low-density a-InGaZnO<sub>4</sub> model with ρ = 4.75 g·cm⁻³, In atom (neighbours O at 2.06, 2.18, 2.25 and 2.32 Å; H at 1.72 Å; nearest metal Zn at 3.11 Å; 1.72 Å from the defect) at interstitial H (charge -1; as H on metal; nearest metals In at 1.7 Å, Zn at 3.2 Å, Ga at 3.4 Å, Ga at 3.7 Å and Zn at 3.8 Å) by r2SCAN ΔSCF (remark: not checked against measurements; a learned potential made the glass; usually not the lowest form at this charge; without the cell's charged background, about 0.2 eV higher per unit of positive charge) -> In 3d BE shift vs. mean In BE of the defect-free film -0.45 eV